DFT results

PdGaF6 (P-1), (010) surface, 7.5 Å film by r2SCAN → work function 9.2 eV
CsMgTlCl6 (P312) by HISS+SOC → computed smallest direct gap 4.278 eV
Sc3Mn2PdGe3 (Amm2) by r2SCAN (remark: not the ground state) → net moment 0.9 μB/atom
MgAu3Cu (C2/c), neutral Cu antisite on the Mg site, 30-atom supercell, referenced to the pure elements by PBEsol → defect formation energy 1.3 eV
MgCdHgS3 (Imm2) by PBEsol → bulk modulus 59 GPa
λ-MnO2 by r2SCAN (remark: not the ground state) → net moment 1.0 μB/atom
Y2AlCo3 (R-3m) by WC (remark: doubtful: it includes the strain energy of another functional's geometry) → energy of formation -0.3 eV/atom
Ti3MoZn2 (Cmmm) by r2SCAN → energy of formation -0.2 eV/atom
MgHg2Zn2Te5 (I-4m2) by HSE06 → computed widest gap near the Fermi level 1.115 eV, computed gap between filled and empty levels 1.115 eV
GaAl3Sb2As2 (Amm2) by HSE06 → bulk modulus 64 GPa
MnNi3 (P6_3/mmc), Co replacing Mn, 1/6 substitution by OFR2 → density of states within about 0.4 eV of the Fermi level 0.938 states/eV per atom, spin polarisation near the Fermi level -28.98 %, net spin moment of the cell 30.43 μB, largest spin moment on one atom 3.450 μB
SrHf2N3 (Immm), neutral native Hf interstitial, 30-atom supercell, referenced to the pure elements by rev-vdW-DF2 (remark: doubtful: it includes the strain energy of another functional's geometry) → defect formation energy 5.8 eV